DFT results

crystal, symmetry, method, E_form [eV/atom]
RhBi2, "P31m, No. 157", r2SCAN+rVV10, -0.16